Y5RhPt2 in Pbam by DFT (r2SCAN) => shortest Y–Rh distance 2.73 Å, shortest Y–Pt distance 2.98 Å
LaMnNi4 in Cmmm by DFT (r2SCAN) => principal component of the electric field gradient at the lanthanum site 7.20 ×10²¹ V/m², EFG asymmetry parameter η at the La site 0.10, absolute value of eQV_zz/h at the lanthanum nucleus 35.8 MHz, highest NQR transition frequency for La 7.67 MHz, principal component of the electric field gradient at the manganese site 7.24 ×10²¹ V/m², EFG asymmetry parameter η at the Mn site 0.94
C12H8CuN8NiO4 in C2/c, #15 by r²SCAN+rVV10 => modulus of rigidity 11.1 GPa, Young's modulus of elasticity 28.6 GPa, Poisson's ratio 0.29, crystal density 1.79 g/cm3, bulk modulus (K) 12.5 GPa, elastic anisotropy index Aᵁ 9.8
KBrF6 in R-3m, #166 by DFT (r2SCAN) => conduction-band effective mass 4.50 mₑ
Mg9AgIn2 in P4/mmm by DFT (r2SCAN) => spectral extent of optical hyperbolicity 0.00 eV, ⟨ε2^inter⟩ (800–2500 nm) 57
Sr3MgSi2O8 in P-3m1 by DFT (r2SCAN) => shortest Si–O distance 1.59 Å, shortest Mg–O distance 2.07 Å, shortest Sr–O distance 2.32 Å
francium manganese bromide (Fr2MnBr5) in I4mm, #107 by r²SCAN+U+rVV10 => density of states effective mass for electrons 3.2 mₑ, effective density of states at the conduction band edge at room temperature 1.5e+20 per cm³, energy of the next same-spin conduction band above the lowest conduction band 4.07 eV, opposite-spin CB edge relative to the overall CB minimum 2.78 eV, mh 1.7 mₑ, density of states effective mass of holes 1.1 mₑ
L21 Mn2VSi by DFT (r2SCAN) => T_Curie 512 K, magnetic transition temperature from mean-field theory (MFT) 746 K, Curie-Weiss temperature θCW -1240 K, width of the magnon spectrum 1020 meV
Li2W(PO4)2 in P2_1/c, #14 by r²SCAN+U => formation enthalpy -2.45 eV per atom
RbBe4(BO3)3 in Pnma by DFT (r2SCAN) => modulus of rigidity 49.6 GPa, Young's modulus of elasticity 118 GPa, Poisson's ratio 0.19, crystal density 2.79 g/cm3, bulk modulus (K) 50.3 GPa, elastic anisotropy index Aᵁ 2.4
Cs6RuF12 in R-3 by DFT (r2SCAN) => shortest Ru–F distance 1.87 Å, shortest Cs–F distance 2.77 Å
Ti-Rh-Al compound Ti2RhAl in I4/mmm, #139 by DFT (r2SCAN) => DOS at the Fermi level 0.50 per eV per atom
Y-Ni-Rh-Ga compound YNiRhGa2 in P4/nmm, #129 by DFT (r2SCAN) => small-sphere absorption in water over the 400–700 nm range 20 μm²/μm³, small-sphere absorption in water over the 700–1350 nm range 5.5 μm²/μm³
PrTl in Pm-3m by DFT (r2SCAN) => plasma frequency ωp 3.53 eV, root-mean-square Fermi velocity 4.77 ×10⁵ m/s, figure of merit ρ0λ 27.1 ×10⁻¹⁶ Ω m²
sodium nickel rhodium selenide (Na2NiRh2Se6) in C2/m, #12 by DFT (r2SCAN) => ΔE(VB1–VB2) 0.00 eV
La6BO6N3 in Cmcm, #63 by DFT (r2SCAN) => density of states effective mass for electrons 0.88 mₑ, effective density of states at the conduction band edge at room temperature 2.1e+19 per cm³, gap to the next-higher conduction band 0.55 eV, mh 3.2 mₑ, density of states effective mass of holes 5.2 mₑ, valence-band effective DOS at room temperature 3e+20 per cm³